DFT results

MnV4O12 in C2
functional: r2SCAN+U shifted to the HSE06 gap
refractive index at 589 nm (at 25° from c): 2.26
refractive index at 589 nm (at 44° from a): 2.35
refractive index at 589 nm (along b): 2.36

YNi4In in Cmmm
functional: r2SCAN
colour CIELAB (L*): 82
colour CIELAB (a*): 1
colour CIELAB (b*): 6
colour CIELAB (C*): 6